## (101)-oriented ScPd6Sn surface (#123)
DFT (r2SCAN) results
E_surf: 1.6 J/m2

## (112)-oriented La2Ni4GeSb3 surface (#115), no spin
DFT (r2SCAN) results
E_surf: 1.0 J/m2

## ZrIrSi (Pnma), (013) surface
DFT (r2SCAN) results
E_surf: 2.3 J/m2

## Cs2RuO4 (Pnma), (101) surface
DFT (r2SCAN) results
E_surf: 0.2 J/m2